Calculations on Rh2CrSi (I4/mmm) with r²SCAN+SOC yield a magnetic anisotropy constant of -2.70 MJ/m³ and a magnetic anisotropy energy of -0.88 meV per magnetic atom.